| Formula | Symmetry | Method | Magnetic moment per atom [Bohr magnetons per atom] |
|---|---|---|---|
| FeAlSi | Cmce | r²SCAN | 0.00 |